bare TiN(100) surface, reaction SiMe2(nBu)(NMe2) → SiMe2(nBu)* + NMe2* (SiMe2(nBu)(NMe2) = butyl(dimethylamino)dimethylsilane), surface cell area 1.16 nm²; r2SCAN+rVV10 (remark: crowded by its periodic images); Bader atomic charge of the Ti atom taking part in the reaction, at the transition state 1.91 e; Bader atomic charge of the Si atom taking part in the reaction, at the transition state 2.88 e